First-principles data

r2SCAN+rVV10 run on NiCp2 adsorbed on bare Rh(111), molecular adsorbate, areal density 1.01 nm⁻² (remark: partly dissociated, with a bond stretched by over 18%) finished: min. d(H–Rh), adsorbate H to surface Rh = 1.99 Å, largest adsorption-induced change in Ni-C bond length = 2.304 Å, largest adsorption-induced change in C-H bond length = 0.047 Å